Calculated properties

B3LYP gives Ca_{Ba} (4-fold site) in Ba3YSb3 [C2/c, #15] (1-in-12 replacement) a theoretical maximum gap around the Fermi energy of 1.339 eV and a theoretical energy gap between occupied and unoccupied states of 1.339 eV.
GFN1-xTB (tight binding) predicts that Bi_{Nb} in NbSi4C5 [P3m1, #156] (1-in-7 replacement) has a density of states N(E) averaged over approximately E_F ± 0.4 eV of 0.289 states/eV per atom.
mBEEF gives AlB2-type YB2 a reflectance R at λ = 589 nm of 32.61 %, a refractive index at 589 nm of 2.799, a k at 589 nm of 1.478, a refractive index at 193 nm of 2.456 and a k at 193 nm of 1.507.
DFT-HSE06 predicts that a (100) film of MgHf2Ni2 (about 7 Å thick (on the ordered crystal's own axes)) has a density of states N(E) averaged over approximately E_F ± 0.2 eV of 0.495 states/eV per atom.
DFT-PBEsol gives Pb substituting for As in Cs2RbAsF6 [Fm-3m] (1 in 4) (remark: doubtful: the moment doesn't fit the electron count, so bands are partly filled on this k-mesh) a total magnetic moment per cell of 0.750 μ_B and a largest atomic spin magnetic moment of 0.162 μ_B.
revTPSS predicts that a FrCrSe2(11-20) slab [R3m, #160] (7.7 Å thick film) (remark: doubtful: the gap is so narrow that the bands may be crossed or inverted) has a theoretical VBM–CBM gap of 0.08 eV.
optB88-vdW gives a TiSnS2Se2(1 1 0) slab [Imm2, #44] (15.3 Å thick film) (remark: doubtful: it includes the strain energy of another functional's geometry) an E_surf of 0.34 J m⁻².
TM gives A15 Ta3Au a density of states N(E) averaged over approximately E_F ± 0.4 eV of 1.124 states/eV per atom.